DFT results

Within HSE06 + spin-orbit coupling, Cu2CdSiSe4 (Pmn21) is found to have a ratio of electrical conductivity to relaxation time at 900 K without doping of 0.00034 ×10¹⁸ per Ω m s.